{"compound": "underdense amorphous InGaZnO4 of density 5.24 g/cm³", "system": "Ga atom (with a share of the trapped electrons; neighbours O at 1.86, 1.88 and 1.88 Å; nearest metal In at 2.70 Å; 3.15 Å from the defect) at interstitial H (charge -1; as a hydroxyl; nearest metals In at 2.4 Å, In at 2.5 Å, Zn at 2.6 Å, Zn at 2.8 Å and Ga at 3.1 Å)", "method": "HSE06 ΔSCF on r2SCAN geometries", "remark": "not checked against measurements; a learned potential made the glass; metals trap two of the electrons, and in HSE06 such forms are almost never as stable as charge +1; includes a lasting rearrangement of the glass; without the cell's charged background, about 0.2 eV higher per unit of positive charge", "E_B(Ga 2p) − ⟨E_B(Ga 2p, defect-free film)⟩ [eV]": -0.77}